[ωB97X-D3(BJ)] gaseous IrI4⁻, triplet, anion of: iridium tetraiodide (remark: a ground state's spin is unsure): Ir-I distance (center to ligand) = 2.564 Å, smallest I-Ir-I angle = 93 degrees, largest I-Ir-I angle = 152 degrees
[ωB97X-D3(BJ)] gaseous IrI(CO)2, name: dicarbonyliodoiridium: Ir-I distance = 2.518 Å, Ir-C distance (center to ligand) = 1.834 Å, C-Ir-C angle = 85 degrees, smallest C-Ir-I angle = 134 degrees, largest C-Ir-I angle = 141 degrees